compound  case  method  remark  molecular adsorption energy (negative if bound) [eV]
methyl-terminated amorphous SiO2 with residual OH (2.8 Si-CH3 and 1.4 OH per nm²), a model of SiOCH  octylphosphonic acid adsorbed, cell footprint 2.90 nm²  rev-vdW-DF2//r2SCAN+rVV10  not checked against measurements; one patch of a glass that a learned potential made; the slab may have a lower form  -1.38
bare W(110) slab  bis(tert-butylimido)bis(dimethylamido)molybdenum adsorbed on a full inhibitor layer of butanal (bound by butanal → C4H7O* + ½ H2; 4.0 per nm²), less one molecule per cell,, cell footprint 1.48 nm²  r2SCAN+rVV10  not checked against measurements  -1.10